Computed values

amorphous HfO2 with 6.7 OH per nm², C atom (in a molecule with no bond to the surface; bonded to 2 H and 2 C; one of 2 alike) of intact adsorbed 3-hexyne, coverage 0.84 per nm² by r2SCAN ΔSCF on r2SCAN+rVV10 geometries (remark: not checked against measurements; one small patch, and a learned potential made the glass) → core-level C 1s binding-energy shift (relative to C bonded to 2 H and 2 C in gaseous hexyne) -1.12 eV, initial-state part of the C 1s shift (relative to C bonded to 2 H and 2 C in gaseous hexyne) 0.05 eV, final-state (screening) part of the C 1s shift (relative to C bonded to 2 H and 2 C in gaseous hexyne) -1.17 eV
zinc oxide, defect pair of substitutional Ag on the Zn site and substitutional Na on the Zn site (Ag_Zn–Na_Zn), charge 0, spin 1, about Cs symmetry, nucleus: O with 3 Zn at 1.99 to 2.02 Å and 1 Ag at 2.10 Å, 2.1 Å from the atom with the most spin, mean of 2 alike by PBEsol on HSE06 geometries → isotropic ¹⁷O hyperfine coupling a -12.8 MHz, axial ¹⁷O hyperfine coupling b (A∥ = a + 2b) -15.5 MHz, quadrupole coupling eQVzz/h of ¹⁷O -2.77 MHz, net spin on the atom (in its Voronoi cell) 0.229 electrons
transfer of one chlorine atom from SiHCl3* to the surface, leaving SiHCl2*, on NiSi(111) (Ni/Si-terminated, 2.6 preadsorbed PF3/nm²), lateral cell area: 1.16 nm² by harmonic transition-state theory on optB88-vdW//rev-vdW-DF2 (remark: the same calculation in rev-vdW-DF2 missed its lab check on clean surfaces' barriers; the layer rearranges into a higher form than its reference, and a lower one may exist; the saddle is mainly another motion than the bond's breaking) → log10 of the forward rate constant in s⁻¹ (200 °C) 4.2, log10 of the forward rate constant in s⁻¹ (300 °C) 5.5, log10 of the forward rate constant in s⁻¹ (400 °C) 6.5, log10 of the backward rate constant in s⁻¹ (300 °C, per site at unit coverages) -5.4, log10 of the reaction probability per collision from the gas (300 °C, if the layer doesn't block it) -6.4
rhodium [Fm-3m, #225], solute Mn on the (111) surface, hcp-site manganese adatoms on the 12.3 Å wide terraces of non-reconstructed vicinal (332), spaced 8.0 Å apart parallel to the close-packed B step with triangular microfacets by RPBE on rescaled PBEsol geometries → magnetic moment of Mn 4.0 μB
germanium, In-vacancy complex (In_Ge–V_Ge), at the measured lattice, charge -1, atom: In with 6 Ge at 2.83 to 2.88 Å, part of the defect by r2SCAN ΔSCF (remark: such values missed their lab check, which had only other elements; the ground state's spin is unsure; one k-point can split like atoms by about 0.3 eV; less sure, as charge may have moved towards the hole) → core-level In 3d binding-energy shift (relative to In on Ge's site at charge -1) 0.38 eV, final-state (screening) part of the In 3d shift (relative to In on Ge's site at charge -1) -0.07 eV
amorphous SiO2 on amorphous InGaZnO4 (model 2), O vacancy with added N (charge +5; 2.8 Å into the amorphous InGaZnO4 from the interface; nearest its centre are N at 0.0 Å, O at 1.2 Å and O at 1.2 Å) in a stack by PBEsol on HSE06 geometries (remark: atoms' shifts narrowly missed their lab check; one small model of the interface; includes a wider rearrangement of the stack; an unsure alignment; atoms move off their sites; the defect has rebonded away from its first site) → initial-state O 1s binding-energy shift caused by the defect (one atom 1.2 Å from the defect's centre, the lower in value of 2 sorts there) 2.99 eV, initial-state O 1s binding-energy shift caused by the defect (one atom 1.2 Å from the defect's centre, the higher in value of 2 sorts there) 3.54 eV, initial-state In 3d binding-energy shift caused by the defect (one atom 2.3 Å from the defect's centre) 1.07 eV, initial-state Zn 2p binding-energy shift caused by the defect (one atom 2.7 Å from the defect's centre) 1.33 eV, initial-state Ga 2p binding-energy shift caused by the defect (one atom 2.7 Å from the defect's centre) 0.99 eV, initial-state O 1s binding-energy shift caused by the defect (one atom 2.8 Å from the defect's centre, the lower in value of 2 sorts there) 0.69 eV
TiSi [Pnma], Ir migration by the vacancy mechanism, on Ti's site, paired with a vacancy of Ti, axes b < c < a by PBEsol on r2SCAN geometries (remark: the same calculation in r2SCAN missed its lab check) → activation energy of diffusion at a fixed vacancy concentration 2.77 eV
HZO [P2_1, #4], substitutional Rh on the Hf site (Rh_Hf), alloy with ordered site occupancies by HSE → distance from the Rh atom to its nearest neighbour, O (charge -5) 2.03 Å, displacement of the Rh atom from the lattice site (charge -5) 1.28 Å
α-cristobalite SiO2(101) slab with 4.9 single Si–OH groups per square nanometer of surface, reaction O-Ti(OEt)3* + H2O → O-Ti(OH)(OEt)2* + EtOH (co-reactant's ligand exchange; following O-H* + Ti(OEt)4 → O-Ti(OEt)3* + EtOH; the grafted Ti is bonded to one O of the surface), lateral cell size 1.63 nm² by transition-state theory on RPBE//r2SCAN+rVV10 (remark: r2SCAN+rVV10 missed its lab check on barriers) → log10 of the rate of crossing the barrier in s⁻¹ (from the gas at 1 Torr, per free site, 100 °C) -1.2, log10 of the rate of crossing the barrier in s⁻¹ (from the gas at 1 Torr, per free site, 200 °C) -0.7, log10 of the rate of crossing the barrier in s⁻¹ (from the gas at 1 Torr, per free site, 300 °C) -0.3, log10 of the rate of crossing the barrier in s⁻¹ (from the gas at 1 Torr, per free site, 400 °C) 0.0, log10 of the rate constant of crossing the barrier in s⁻¹ (from the adsorbed state, 100 °C) 7.2, log10 of the rate constant of crossing the barrier in s⁻¹ (from the adsorbed state, 200 °C) 8.3
fragmentation of surface-bound Mo(NH)(PF3)3 into surface-bound Mo(NH)(PF3)2 and PF3 on the (001) face of beta-Mo2N terminated by molybdenum and nitrogen by optB88-vdW//rev-vdW-DF2 (remark: the same calculation in rev-vdW-DF2 missed its lab check; only an estimate, as no saddle converged) → activation barrier from the adsorbed reactant 0.04 eV
indium zinc oxide (amorphous, 1 In per 1 Zn), O atom (neighbours Zn at 1.93 Å (which has 4 O), In at 2.06 Å (5 O), In at 2.19 Å (6 O), In at 2.52 Å (5 O)), defect-free, quenched sample 6, rearranged to a lower-energy structure, broadened by 1 eV, energy axis aligned to the experimental ZnO peak by r2SCAN with half a core hole (remark: such values missed their lab check; a learned potential made the glass) → onset of the O K-edge absorption (where the cross-section reaches 0.25 Mb) 530.85 eV, centroid of the O K-edge absorption (over 528 to 548 eV) 538.31 eV, peak energy of the O K-edge absorption (1st of 3 peaks) 532.6 eV, peak energy of the O K-edge absorption (2nd of 3 peaks) 538.6 eV, peak energy of the O K-edge absorption (3rd of 3 peaks) 544.4 eV
vanadium nitride [P-6m2, #187], vacancy-mediated Rh diffusion, N-site species + V_N pair, chemical-potential range cut off by elemental precipitation or spontaneous vacancies, stability against other compounds not imposed by RPBE on r2SCAN geometries (remark: the same calculation in r2SCAN missed its lab check; may not be converged with the cell's size; an upper bound; diffusion in real samples may be far faster) → activation energy of diffusion with equilibrium vacancies (V-rich) 3.23 eV, activation energy of diffusion with equilibrium vacancies (N-rich) 5.18 eV